the aqueous cleavage of the Ga-O bond of [Ga(OH)3-OSi(OH)3]⁻ (a cluster model of a silicate of Ga) by H2O2 (keeping its O-O bond), 3 further explicit waters, etchant at 1 mol/L, an alternative to the lowest path found, a path on which the metal first binds the new group / r2SCAN-D4/SMD//B3LYP-D4 (remark: this method missed its lab check; the metal has fewer neighbors than in many solids, so may react far more easily than its film; the metal may hold too few waters; ωB97M-V's barriers on metals are below measured ones; forms with a further bridge, which can be much lower, were left out) / Gibbs energy barrier at 25 °C (largest rise from the reactants or any minimum reached first): 58.7 kJ/mol
Si–O bond breaking mediated by two HF in the SiO₂ model compound Si(OSiH₃)(OH)₂-OH in water, 3 further explicit waters, etchant at 1 mol/L, its parts already together, an alternative to the lowest path found, associative path / LC-ωPBE-D3(BJ)/SMD//B3LYP-D4 (remark: this method missed its lab check) / Gibbs energy barrier at 25 °C (largest rise from the reactants or any minimum reached first): 66.6 kJ/mol
aqueous cleavage of the Si-Ge bond of Si(OH)2-Ge on an edge of a ten-atom cage cut from silicon and capped with H, as on a (100) face, with Si elsewhere (a cluster model of SiGe) by HF, 3 further explicit waters, etchant at 1 mol/L, associative path / ωB97M-V/C-PCM//B3LYP-D4 (remark: this method missed its lab check; ωB97M-V's barriers for Ge and SiGe are far above those from measured etch rates) / Gibbs energy barrier at 25 °C (largest rise from the reactants or any minimum reached first): 63.1 kJ/mol / log10 of the Eyring rate per bond in s⁻¹ (25 °C, 1 mol/L of etchant): 1.7
cleavage of Si(SiH₃)F₂-H at the Si-H bond by F⁻ in the presence of NH₄⁺ in aqueous solution, as a model of silicon, 3 further explicit waters, etchant at 1 mol/L, its parts already together, an alternative to the lowest path found, associative path / r2SCAN-D4/SMD//B3LYP-D4 (remark: this method missed its lab check; rough, as a constrained structure stands in for a saddle) / Gibbs energy barrier at 25 °C (largest rise from the reactants or any minimum reached first): 71.3 kJ/mol
aqueous oxidation of the SiHF-Si back bond at an edge site of an H-capped Si10 cluster modelling silicon (100), by peracetic acid with HF, 3 further explicit waters, etchant at 1 mol/L, its parts already together, multistep oxidation / ωB97M-V/C-PCM//B3LYP-D4 (remark: this method missed its lab check) / Gibbs energy barrier at 25 °C (largest rise from the reactants or any minimum reached first): 84.0 kJ/mol / log10 of the Eyring rate per bond in s⁻¹ (25 °C, 1 mol/L of preassociated etchant): -1.9
aqueous Si-O scission with HF₂⁻ as the etching species (Si(OSiH₃)(OH)₂-OSiH₃ cluster for SiO₂), 1 further explicit water, etchant at 1 mol/L, associative path / r2SCAN-D4/SMD//B3LYP-D4 (remark: this method missed its lab check; with so few waters the barrier may be far off) / Gibbs energy barrier at 25 °C (largest rise from the reactants or any minimum reached first): 38.2 kJ/mol / log10 of the Eyring rate per bond in s⁻¹ (25 °C, 1 mol/L of etchant): 6.1
reaction in water of the HF₂⁻ anion with the silicon nitride model compound Si(OH)₃-NHSiH₃ to break the Si–N bond, 2 further explicit waters, etchant at 1 mol/L, an alternative to the lowest path found, associative path / r2SCAN-D4/SMD//B3LYP-D4 (remark: this method missed its lab check; ωB97M-V's Si-N barriers are far below those from measured etch rates) / Gibbs energy barrier at 25 °C (largest rise from the reactants or any minimum reached first): 52.5 kJ/mol
aqueous cleavage of the Si-As bond of SiH2(OH)-AsH2 (a cluster model of arsenic-doped silicon) by acid hydrolysis with H3O⁺, 3 further explicit waters, etchant at 1 mol/L, associative path / PBE0-D3(BJ)/SMD//B3LYP-D4 (remark: this method missed its lab check; probably too high, as the hydronium must stay beside the bond) / Gibbs energy barrier at 25 °C (largest rise from the reactants or any minimum reached first): 73.9 kJ/mol / log10 of the Eyring rate per bond in s⁻¹ (25 °C, 1 mol/L of etchant): -0.2
aqueous oxidation of the Si-H bond of Si(OSiH3)2(SiH3)-H (a cluster model of silicon's native oxide) by peracetic acid with HF, 3 further explicit waters, etchant at 1 mol/L, its parts already together, multistep oxidation / LC-ωPBE-D3(BJ)/SMD//B3LYP-D4 (remark: this method missed its lab check) / Gibbs energy barrier at 25 °C (largest rise from the reactants or any minimum reached first): 116.6 kJ/mol / log10 of the Eyring rate per bond in s⁻¹ (25 °C, 1 mol/L of preassociated etchant): -7.6
aqueous Si-C hydrolysis of low-k OSG (cluster model Si(OH)₃-CH₃), 2 further explicit waters, in pure water, direct path with no adduct / PBE0-D3(BJ)/SMD//B3LYP-D4 (remark: this method missed its lab check) / Gibbs energy barrier at 25 °C (largest rise from the reactants or any minimum reached first): 207.1 kJ/mol / log10 of the Eyring rate per bond in s⁻¹ (25 °C, in pure water): -23.5
reaction in which OH⁻, accompanied by N(CH₃)₄⁺, splits the Si–N bond of the silicon nitride model fragment Si(NH₂)(OH)₂-N(SiH₃)₂ in an aqueous medium, 3 further explicit waters, etchant at 1 mol/L, its parts already together, associative path / ωB97M-V/C-PCM//B3LYP-D4 (remark: this method missed its lab check; ωB97M-V's Si-N barriers are far below those from measured etch rates) / Gibbs energy barrier at 25 °C (largest rise from the reactants or any minimum reached first): 62.2 kJ/mol / log10 of the Eyring rate per bond in s⁻¹ (25 °C, 1 mol/L of preassociated etchant): 1.9
aqueous Si-O hydrolysis of low-k OSG (cluster model Si(CH₃)₂F-OSiH₃), 3 further explicit waters, in pure water, associative path / LC-ωPBE-D3(BJ)/SMD//B3LYP-D4 (remark: this method missed its lab check) / Gibbs energy barrier at 25 °C (largest rise from the reactants or any minimum reached first): 93.9 kJ/mol / log10 of the Eyring rate per bond in s⁻¹ (25 °C, in pure water): -3.7
oxidation by aqueous ClO⁻ of the Si-Si bond at a (100)-like SiH(OH)-Si edge site of the H-terminated Si10 cage model of silicon, 3 further explicit waters, etchant at 1 mol/L, multistep oxidation / LC-ωPBE-D3(BJ)/SMD//B3LYP-D4 (remark: this method missed its lab check; only the oxidant's O transfer was searched, and its Cl transfer may be much faster) / Gibbs energy barrier at 25 °C (largest rise from the reactants or any minimum reached first): 58.3 kJ/mol / log10 of the Eyring rate per bond in s⁻¹ (25 °C, 1 mol/L of etchant): 2.6
the aqueous oxidation of the Si-Si bond of Si(OH)3-SiH2PH2 (a cluster model of phosphorus-doped silicon) by HO2⁻, 3 further explicit waters, etchant at 1 mol/L, multistep oxidation / PBE0-D3(BJ)/SMD//B3LYP-D4 (remark: this method missed its lab check) / Gibbs energy barrier at 25 °C (largest rise from the reactants or any minimum reached first): 42.0 kJ/mol / log10 of the Eyring rate per bond in s⁻¹ (25 °C, 1 mol/L of etchant): 5.4
Ge–H bond of the SiGe model cluster GeH₂(SiH₃)–H oxidized by aqueous H₂O₂ in the presence of HF, 3 further explicit waters, etchant at 1 mol/L, its parts already together, one-step oxidation / LC-ωPBE-D3(BJ)/SMD//B3LYP-D4 (remark: this method missed its lab check; B3LYP-D4 and ωB97M-V disagree, so the saddle may be misplaced; ωB97M-V's barriers for Ge and SiGe are far above those from measured etch rates) / Gibbs energy barrier at 25 °C (largest rise from the reactants or any minimum reached first): 171.5 kJ/mol / log10 of the Eyring rate per bond in s⁻¹ (25 °C, 1 mol/L of preassociated etchant): -17.3
aqueous reaction of HF with Si(OH)₃–NHSiH₃ (a molecular model of silicon nitride) to cleave the Si–N linkage, 1 further explicit water, etchant at 1 mol/L, associative path / ωB97M-V/SMD//B3LYP-D4 (remark: this method missed its lab check; ωB97M-V's Si-N barriers are far below those from measured etch rates) / Gibbs energy barrier at 25 °C (largest rise from the reactants or any minimum reached first): 61.7 kJ/mol / log10 of the Eyring rate per bond in s⁻¹ (25 °C, 1 mol/L of etchant): 2.0 / log10 of the second-order Eyring rate constant per bond in L mol⁻¹ s⁻¹ (25 °C, dilute limit): 2.0
aqueous reaction of water with the ZnTe model cluster Zn(OH)(H₂O)₂-TeH that breaks the Zn–Te bond, 3 further explicit waters, in pure water, hydrolysis / ωB97M-V/C-PCM//B3LYP-D4 (remark: this method missed its lab check; the vibrations don't confirm a saddle; the metal has fewer neighbors than in many solids, so may react far more easily than its film; the metal may hold too few waters; ωB97M-V's barriers on metals are below measured ones) / Gibbs energy barrier at 25 °C (largest rise from the reactants or any minimum reached first): 56.3 kJ/mol / log10 of the Eyring rate per bond in s⁻¹ (25 °C, in pure water): 2.9
the aqueous cleavage of the Si-H bond of SiH-H on an edge of a ten-atom cage cut from silicon and capped with H, as on a (100) face (a cluster model of silicon) by water (helped by H3PO4), 3 further explicit waters, etchant at 1 mol/L, direct path with no adduct / ωB97M-V/SMD//B3LYP-D4 (remark: this method missed its lab check) / Gibbs energy barrier at 25 °C (largest rise from the reactants or any minimum reached first): 141.2 kJ/mol / log10 of the Eyring rate per bond in s⁻¹ (25 °C, 1 mol/L of etchant): -12.0 / log10 of the second-order Eyring rate constant per bond in L mol⁻¹ s⁻¹ (25 °C, dilute limit): -12.0
the aqueous oxidation of the Al-N bond of Al(OH)2(H2O)-NH2 (a cluster model of AlN) by Br2, 3 further explicit waters, etchant at 1 mol/L, multistep oxidation / PBE0-D3(BJ)/SMD//B3LYP-D4 (remark: this method missed its lab check; the metal has fewer neighbors than in many solids, so may react far more easily than its film; the metal may hold too few waters; ωB97M-V's barriers on metals are below measured ones) / Gibbs energy barrier at 25 °C (largest rise from the reactants or any minimum reached first): 91.7 kJ/mol / log10 of the Eyring rate per bond in s⁻¹ (25 °C, 1 mol/L of etchant): -3.3
wet-etch step in which aqueous H₂O₂ breaks the Zr-O bond of the ZrO₂ cluster model Zr(OH)₃-OZr(OH)₃ while keeping its own O-O bond, 3 further explicit waters, etchant at 1 mol/L, an alternative to the lowest path found, a path on which the metal first binds the new group / r2SCAN-D4/SMD//B3LYP-D4 (remark: this method missed its lab check; the metal has fewer neighbors than in many solids, so may react far more easily than its film; the metal may hold too few waters; ωB97M-V's barriers on metals are below measured ones; forms with a further bridge, which can be much lower, were left out) / Gibbs energy barrier at 25 °C (largest rise from the reactants or any minimum reached first): 51.9 kJ/mol
Si-O bond cleavage of Si(OH)F₂-OH by aqueous HF together with HCl, 3 further explicit waters, etchant at 1 mol/L, its parts already together, associative path / DLPNO-CCSD(T)/CBS//B3LYP-D4 plus ωB97M-V/SMD solvation (remark: this method missed its lab check) / Gibbs energy barrier at 25 °C (largest rise from the reactants or any minimum reached first): 43.6 kJ/mol / log10 of the Eyring rate per bond in s⁻¹ (25 °C, 1 mol/L of preassociated etchant): 5.2
aqueous-phase Si–H bond scission by H2O with NH₃ assistance in the Si model cluster Si(SiH₃)F₂-H, 3 further explicit waters, etchant at 1 mol/L, associative path / PBE0-D3(BJ)/SMD//B3LYP-D4 (remark: this method missed its lab check) / Gibbs energy barrier at 25 °C (largest rise from the reactants or any minimum reached first): 50.3 kJ/mol / log10 of the Eyring rate per bond in s⁻¹ (25 °C, 1 mol/L of etchant): 4.0
splitting of the silicon–oxygen bond in Si(OH)₃-OH by the joint action of H₃PO₄ and the H₃O⁺ cation in water, 3 further explicit waters, etchant at 1 mol/L, its parts already together, an alternative to the lowest path found, associative path / ωB97M-V/C-PCM//B3LYP-D4 (remark: this method missed its lab check) / Gibbs energy barrier at 25 °C (largest rise from the reactants or any minimum reached first): 65.5 kJ/mol
Si–Si bond oxidation by H₂O₂ in the presence of HF in water (Si(SiH₃)₃-SiH₃ cluster model of Si), 3 further explicit waters, etchant at 1 mol/L, its parts already together, an alternative to the lowest path found, one-step oxidation / LC-ωPBE-D3(BJ)/SMD//B3LYP-D4 (remark: this method missed its lab check) / Gibbs energy barrier at 25 °C (largest rise from the reactants or any minimum reached first): 140.9 kJ/mol